Computed values

r²SCAN predicts that Hf4 Y1 Zn5 (P4/mmm) has a shortest Hf–Zn bond length of 2.82 Å and a shortest Y–Zn bond length of 3.06 Å.
r²SCAN predicts that Mn3 Ni1 Pd12 (P4/mmm) has an average Bader charge of Mn of 0.97 e, an average Bader charge of Ni of 0.37 e and an average Bader charge of Pd of -0.27 e.
r2SCAN+rVV10 gives Rb3MgBr5 (I4/mcm) a hole effective mass mh* in the (001) plane of 3.7 mₑ and a hole eff. mass (c direction) of 2.9 mₑ.
r²SCAN predicts that Ga3 Rh2 Sr1 (Cmcm) has an absorption cross section per particle volume (C_abs/V) for a small sphere immersed in water, 400 to 700 nm of 25 μm²/μm³ and an absorption cross section per particle volume (C_abs/V) for a small sphere immersed in water, 700 to 1350 nm of 5.9 μm²/μm³.
r2SCAN+U gives cobalt(II) carbonate (Pnma) a Vzz at the Co nucleus of -9.61 ×10²¹ V/m², a quadrupole asymmetry parameter for cobalt of 0.17, an abs(CQ) for Co of 97.6 MHz, a highest ν_NQR(Co) of 20.8 MHz, a Vzz at the C nucleus of 3.21 ×10²¹ V/m² and a quadrupole asymmetry parameter for carbon of 0.05.
r2SCAN shifted to the HSE06 gap gives Na2 Pb1 Pu1 S4 (P2/m) a refractive index n along [010] at λ = 589 nm of 2.50, a refractive index for 589 nm light polarised at an angle of 30° to the a-axis of 2.50 and a refractive index at 589 nm at 10° to the c axis of 3.16.
r²SCAN gives YRhAl (P-62m) an electron occupation of the 4d subshell per yttrium atom of 2.0, a centre of gravity of the occupied Y 4d states with respect to the Fermi energy of -2.47 eV, an electron occupation of the 4d subshell per rhodium atom of 8.5, a centre of gravity of the occupied Rh 4d states with respect to the Fermi energy of -2.59 eV, an electron occupation of the 3p subshell per aluminum atom of 2.1 and a centre of gravity of the occupied Al 3p states with respect to the Fermi energy of -2.79 eV.
r²SCAN gives As1 Co1 Ge1 (P2_1/c) a relative change in magnetic moment per unit volumetric strain, (dM/M)/(dV/V) of 4.20 and a B of 126 GPa.
r2SCAN+U+rVV10 gives F11 O1 V3 (P1) a shortest V–O bond length of 1.60 Å and a shortest V–F bond length of 1.73 Å.
r²SCAN predicts that MnAu2 (Pnma) has a DOS at EF with SOC of 0.36 per eV per atom.
r²SCAN predicts that rhombohedral beta-copper thiocyanate has a K0 of 53 GPa.
r²SCAN predicts that Ag1 Mn2 S4 (Fd-3m) has a modulus of rigidity (G) of 18.6 GPa, an E of 51.8 GPa, a transverse contraction ratio of 0.39, a D_calc of 4.32 g/cm³, a B of 78.9 GPa and an A^U of 2.4.
r2SCAN+rVV10 gives SrMnBi2 (I4/mmm) a stiffness matrix element C11 of 86.0 GPa, a stiffness matrix element C12 of 28.6 GPa, a stiffness matrix element C13 of 21.6 GPa, a stiffness matrix element C33 of 49.1 GPa, a stiffness matrix element C44 of 25.5 GPa and a stiffness matrix element C66 of 40.3 GPa.
r²SCAN predicts that Al3 Hf1 Mn8 (P3m1) has a Vzz at the Hf nucleus of -11.2 ×10²¹ V/m², a quadrupole asymmetry parameter for hafnium of 0.26, an abs(CQ) for Hf of 917 MHz and a highest ν_NQR(Hf) of 195 MHz.
r2SCAN+U predicts that Co1 Mg1 Mn3 O8 (C2/m) has a Vzz at the Mg nucleus of -1.37 ×10²¹ V/m², a quadrupole asymmetry parameter for magnesium of 0.05, an abs(CQ) for Mg of 6.61 MHz, a highest ν_NQR(Mg) of 1.98 MHz, a Vzz at the Co nucleus of -2.64 ×10²¹ V/m² and a quadrupole asymmetry parameter for cobalt of 0.35.
r2SCAN with spin–orbit coupling gives Al1 O1 S1 Tl1 (Pca2_1) an Eg (r2SCAN+SOC) of 1.55 eV.